ZrSnS2Se2 in C2/m, Bi substituting for Se (next to 1 Sn and 2 Zr), 1 in 8; rVV10; near-Fermi-level density of states (DOS, window half-width ≈ 0.4 eV) 0.230 states/eV per atom
Pt<sub>3</sub>LaSb in I4mm, no. 107, neutral vacancy on the platinum sublattice (9-fold site), 25 atoms per supercell; HISS; near-Fermi-level density of states (DOS, window half-width ≈ 0.4 eV) 0.431 states/eV per atom
IrYO<sub>5</sub> in C2/c, no. 15, fluorine on the oxygen site (site 1 of 3), 1-in-20 replacement; r2SCAN; near-Fermi-level density of states (DOS, window half-width ≈ 0.4 eV) 0.513 states/eV per atom
PbIn<sub>9</sub>Zr<sub>4</sub>Mg<sub>2</sub> in P1, no. 1, large pair separation; r2SCAN+SOC; near-Fermi-level density of states (DOS, window half-width ≈ 0.4 eV) 0.457 states/eV per atom
InCu<sub>4</sub>Pd in F-43m, no. 216; LDA; near-Fermi-level density of states (DOS, window half-width ≈ 0.4 eV) 0.364 states/eV per atom
W<sub>3</sub>V<sub>8</sub>Hf in P3m1, no. 156, neutral vacancy on the tungsten sublattice (next to 3 Hf, 12 V and 1 W), 36 atoms per supercell; PBEsol; near-Fermi-level density of states (DOS, window half-width ≈ 0.4 eV) 0.981 states/eV per atom
Al<sub>4</sub>Fe<sub>2</sub>Sc in I4/mmm, no. 139; PBEsol; near-Fermi-level density of states (DOS, window half-width ≈ 0.4 eV) 0.616 states/eV per atom; spin polarization near E<sub>F</sub> -4.97 %; max. atomic spin moment m<sub>s</sub> 1.575 μB
Pb<sub>2</sub>AlTi<sub>5</sub> in I4/mcm, no. 140; LDA; near-Fermi-level density of states (DOS, window half-width ≈ 0.4 eV) 1.196 states/eV per atom